DFT results

With DFT (r2SCAN), we obtain for a neutral Pb$_{S}$ center (site 3 of 3) in Pb$_2$Sn$_4$S$_3$Se$_3$ (Pm, #6) (24-atom cell) a mean outward NN displacement Δr around the defect of 0.057 Å and a displacement d$_{max}$ of the most displaced host atom of 0.565 Å.

Calculations on a (10-10)-oriented film of Ti (about 14 Å thick, with Nb for the outermost Ti) with DFT (PBEsol) yield a density of states N(E) averaged over approximately E$_F$ ± 0.2 eV of 1.266 states/eV per atom and a highest spin moment of any atom of 0.003 μ_B.